Computed values

- Y2ZnGa9 (#123): r2SCAN meta-GGA shear modulus 32.6 GPa, Young's modulus 84.5 GPa, Poisson ratio 0.30, density 6.51 g/cm³, hydrostatic bulk modulus 69.2 GPa, universal anisotropy index 0.61